With r²SCAN, we obtain for Zr substituting for Hf in Sc4Hf3TaN8 in R-3m (1 in 6) (remark: doubtful) a substitution energy E_sub of 0.0 eV.
With HSE, we obtain for substitutional Mg on the Ca site in CaWO4 in C2/c (1-in-4 replacement) a substitution energy E_sub of 2.3 eV.
With LDA, we obtain for substitutional Cu on the Zn site (site 2 of 3) in Mg2Zn5Te7 in Imm2 (1-in-10 replacement) (remark: doubtful: it includes the strain energy of another functional's geometry) a substitution energy E_sub of 1.2 eV.
With SCAN, we obtain for Li substituting for Mg (4-fold site) in Mg6YAg4 in P-6m2 (1 in 18) (remark: doubtful: it includes the strain energy of another functional's geometry) a substitution energy E_sub of 0.1 eV.
Calculations on substitutional Co on the Ru site in Ru2Al3 in I4/mmm (1-in-10 replacement) with MACE-MPA-0 (machine-learned potential) yield a substitution energy E_sub of 0.6 eV.
With PET-OMat-S (machine-learned potential), we obtain for substitutional Sb on the Nb site (site 1 of 2) in CoNb3S6 in P6_322 (1-in-12 replacement) a substitution energy E_sub of 4.7 eV.
Calculations on substitutional Hg on the Cd site (site 3 of 8) in ordered CdS0.25Se0.75 in P3m1 (1-in-24 replacement) with HSE (remark: doubtful: it includes the strain energy of another functional's geometry) yield a substitution energy E_sub of 0.9 eV.
With r2SCAN+SOC, we obtain for Pt substituting for Rh in MgRh2 in Fd-3m (1 in 16) a substitution energy E_sub of -0.6 eV.
Calculations on substitutional Re on the Cu site in Cu3Sn in P6_3/mmc (1-in-18 replacement) with r²SCAN yield a substitution energy E_sub of 1.8 eV.
Calculations on substitutional Hf on the Ta site (next to 7 Al, 5 Cu, 1 Ta and 3 W) in Ta3WCu4Al4 in Cm (1-in-9 replacement) with r²SCAN yield a substitution energy E_sub of -0.2 eV.
Calculations on substitutional Te on the Ca site in Ca2SnO4 in Pbam (1-in-8 replacement) with r2SCAN+rVV10 yield a substitution energy E_sub of 6.9 eV.
With r2SCAN+rVV10, we obtain for substitutional Sn on the Pb site (8-fold site) in PbZrO3 in Pbam (1-in-8 replacement) a substitution energy E_sub of 0.3 eV.
With LDA, we obtain for Co substituting for Pt in RuPt2Al4 in R-3m (1 in 8) (remark: doubtful: it includes the strain energy of another functional's geometry) a substitution energy E_sub of 1.7 eV.
Calculations on substitutional S on the Se site in La6As3TeSe2 in P-1 (1-in-6 replacement) with r²SCAN yield a substitution energy E_sub of -0.2 eV.
Calculations on substitutional Al on the Ga site (site 3 of 3) in LaGa3 in C2/m (1-in-24 replacement) with HSE (remark: doubtful: it includes the strain energy of another functional's geometry) yield a substitution energy E_sub of 0.2 eV.
With LDA, we obtain for substitutional Hf on the Ti site (3-fold site) in Ti4W4C5 in R3m (1-in-8 replacement) (remark: doubtful: it includes the strain energy of another functional's geometry) a substitution energy E_sub of 0.2 eV.
Calculations on substitutional Sn on the Nb site in high-temperature tetragonal NbPO5 (1-in-4 replacement) with HSE (remark: doubtful: it includes the strain energy of another functional's geometry) yield a substitution energy E_sub of 6.9 eV.
Calculations on substitutional C on the N site (3-fold site) in BaHf3N4 in P6_3/mmc (1-in-24 replacement) with mBEEF (remark: doubtful: it includes the strain energy of another functional's geometry) yield a substitution energy E_sub of 2.3 eV.
Calculations on substitutional N on the O site (site 6 of 7) in PbZr3O7 in P2_1/m (1-in-28 replacement) with GGA-PBEsol yield a substitution energy E_sub of 5.2 eV.
With LDA, we obtain for substitutional Cd on the Al site (site 2 of 2) in InAl2B2As5 in Cm (1-in-6 replacement) (remark: doubtful: it includes the strain energy of another functional's geometry) a substitution energy E_sub of 1.3 eV.
Calculations on substitutional Zr on the Sc site (site 2 of 4) in YSc4InN6 in Pm (1-in-16 replacement) with r²SCAN yield a substitution energy E_sub of 0.2 eV.
Calculations on substitutional Ca on the Cd site in wurtzite CdS in P6_3mc (1-in-18 replacement) with GGA-PBEsol yield a substitution energy E_sub of -2.4 eV.
Calculations on substitutional Ga on the Zn site in AuCu2Zn in Pmm2 (1-in-8 replacement) with HSE yield a substitution energy E_sub of 0.0 eV.
Calculations on substitutional W on the Zr site in ordered Hf1.5Zr0.5N in P-3m1 (1-in-6 replacement) with PET-OMat-S (machine-learned potential) yield a substitution energy E_sub of 1.6 eV.